Simulation summary

Q: What does GGA-PBEsol give for S solute at the bcc Mo Σ3 (110) twist boundary (1.19 solute atoms per nm²) (remark: the same calculation in r2SCAN missed its lab check)?
A: The segregation energy at the most stable site, relative to the most stable site in bulk Mo (negative = bound) is -0.53 eV.